Calculated properties

A surface Zn atom (bonded to 3 O, and to N of the adsorbate; 1.0 Å below the adsorbate-free surface's top heavy atom) beside the adsorbed product of the step Hf(NMe2)3* → Hf(NMe2)2* + NMe2* (earlier: Hf(NMe2)4 dissociates at its bond to NMe2) on bare a-InGaZnO4 (surface coverage 0.86 nm⁻²) was studied in PBEsol ΔSCF on r2SCAN+rVV10 geometries (remark: its lab check passed, but had no case like this; one small patch, and a learned potential made the glass; the product may have lower forms), where its core-level Zn 2p3/2 binding-energy shift (relative to the substrate's own line) equals 0.36 eV.
Within r²SCAN, interstitial N next to interstitial N in wurtzite AlN (P63mc) (charge -2, Cs symmetry, local vibrational mode: the 2nd highest of 2, an asymmetric N-N-Al stretch) is found to have a harmonic wavenumber of 1034 cm-1, a harmonic wavenumber (¹⁵N in place of ¹⁴N at both of the defect's N) of 1017 cm-1 and a harmonic wavenumber (¹⁵N in place of ¹⁴N at an N 1.54 Å from the defect's N) of 1021 cm-1.
A C atom (in C14H17Ru; bonded to H, 2 C and Ru, and to 2 Ru of the surface) of the adsorbed product of the step Ru(EtCp)2 → C14H17Ru* + H* (Ru(EtCp)2 dissociates at a C-H bond of an ethyl's CH3) on bare (0001)-oriented ruthenium surface (surface coverage 0.99 nm⁻²) was studied in PBEsol ΔSCF on r2SCAN+rVV10 geometries (remark: not checked against measurements; the product may have lower forms), where its core-level C 1s binding-energy shift (relative to C bonded to H, 2 C and Ru in gaseous Ru(EtCp)2, the lower in binding energy of 2 such, after adding the adsorbate-free surface's work function) equals 0.76 eV.
A Sc atom occupying a Hf lattice site complexed with an Al atom occupying a Hf lattice site in ordered Hf0.5Zr0.5O2 (Pc) (polar orthorhombic polymorph, (001) planes occupied alternately by hafnium and zirconium, defect with net charge -1, electron spin 1/2 and symmetry close to C1) was studied in DD-PBE0 on HSE06 geometries (remark: this charge is never the stable one), where its net spin on all the Al atoms equals -0.01 electrons, its net spin on all the Hf atoms equals 0.00 electrons, its net spin on all the O atoms equals 1.02 electrons, its net spin on all the Sc atoms equals 0.00 electrons and its net spin on all the Zr atoms equals -0.01 electrons.
The recoil ejection of Cl from the surface of initially bare TiN(111), ending in Ti, then modified (N replaced by 3 Cl: 1.1 per nm²) (single recoil event of 5.44 eV, outermost Cl knocked outward at 0° to the surface normal, 3 Cl-Ti bonds to the substrate, 0.93 nm² supercell at 0 K) was studied in r2SCAN molecular dynamics, where its magnetic moment within the Cl's atomic spheres (at 9.78 fs) equals 0.03 μB, its magnetic moment within the Cl's atomic spheres (at 21.14 fs) equals 0.04 μB, its magnetic moment within the Cl's atomic spheres (at 34.5 fs) equals 0.06 μB, its magnetic moment within the Cl's atomic spheres (at 47.62 fs) equals 0.08 μB, its magnetic moment within the Cl's atomic spheres (at 64.46 fs) equals 0.21 μB and its magnetic moment within the Cl's atomic spheres (at 86.91 fs) equals 0.26 μB.
Within optB86b-vdW on r2SCAN geometries, Mo diffusing by the vacancy mechanism in Ru2Al3 (I4/mmm) (substitutional on the Ru site, paired with V_Ru) (remark: not checked against measurements) is found to have a solute-vacancy binding energy (positive if they attract) of 0.26 eV.
Within G0W0@ωB97X-D3(BJ)//ωB97X-D3(BJ), gaseous Si(NH2)2 (name: diamidosilicon) is found to have a binding energy of occupied level 1 (counted from the highest, with levels of like energy grouped) of 8.9 eV, a binding energy of occupied level 2 (counted from the highest, with levels of like energy grouped) of 9.9 eV, a binding energy of occupied level 3 (counted from the highest, with levels of like energy grouped) of 11.3 eV, a binding energy of occupied level 4 (counted from the highest, with levels of like energy grouped) of 14.2 eV, a binding energy of occupied level 5 (counted from the highest, with levels of like energy grouped) of 16.6 eV and a binding energy of occupied level 6 (counted from the highest, with levels of like energy grouped) of 17.3 eV.
the oxidation of the Ge-Ge bond in the GeH(SiH3)2-GeH3 cluster (a model for SiGe) by CH3C(O)OOH in aqueous medium (concerted oxidation with 3 additional explicit waters, etchant concentration 1 mol L⁻¹) was studied in ωB97M-V/SMD//B3LYP-D4 (remark: this method missed its lab check; B3LYP-D4 and ωB97M-V disagree, so the saddle may be misplaced; probably too high, as this functional overestimates saddles with a long O-O bond; ωB97M-V's barriers for Ge and SiGe are far above those from measured etch rates), where its log10 of the Eyring rate per bond in s⁻¹ (25 °C, 1 mol/L of etchant) equals -13.7 and its log10 of the second-order Eyring rate constant per bond in L mol⁻¹ s⁻¹ (25 °C, dilute limit) equals -13.7.